WCd2ZnN4 in Pc, monoclinic, -1.5% biaxial strain in the (001) plane by GLLB-SC => hole mass (harmonic mean over directions) 1.468 m_e
Ta2NbPO10 in Pm by PBE => hole mass (harmonic mean over directions) 1.952 m_e
Y4PbSrO8 in Amm2, orthorhombic by PBE => hole mass (harmonic mean over directions) 1.873 m_e
Ti3SrBa2O9 in Cmmm, orthorhombic, at 12 GPa by PBE (remark: doubtful) => hole mass (harmonic mean over directions) 1.143 m_e
In3SbS2Se4 in Cm, monoclinic, +1.5% uniaxial strain along [100] by PBE+D3(BJ) => hole mass (harmonic mean over directions) 0.587 m_e, energy relative to the unstrained cell 0.868 meV/atom, uniaxial stress, positive in tension 0.733 GPa
GeSiO4 in C2 by PBE (remark: doubtful) => hole mass (harmonic mean over directions) 3.605 m_e
Ge2SbScTe5 in P3m1, trigonal, -1% uniaxial strain along [1-100] by rev-vdW-DF2 => hole mass (harmonic mean over directions) 0.130 m_e, energy relative to the unstrained cell 0.593 meV/atom, uniaxial stress, positive in tension -0.629 GPa
HfSi7C8 in P3m1, trigonal by GFN1-xTB (tight binding) => hole mass (harmonic mean over directions) 1.646 m_e
Pb3Hg3Sb2WO14 in P321, trigonal by r²SCAN => hole mass (harmonic mean over directions) 1.552 m_e
Al2S2Se in P-3m1 by PBE+D3(BJ) => hole mass (harmonic mean over directions) 0.625 m_e
Rb2SnAs2 in Ibam by SCAN => hole mass (harmonic mean over directions) 1.173 m_e
SnSiC2 in P3m1, trigonal by revPBE => hole mass (harmonic mean over directions) 0.501 m_e